| compound | symmetry | functional | result |
|---|---|---|---|
| SnCl4·2H2O | Pbcn | r2SCAN+rVV10 | volume 16 Å³ per atom |
| Bi2LaBaSe6 | P21/c | HSE | theoretical band gap 0.9 eV |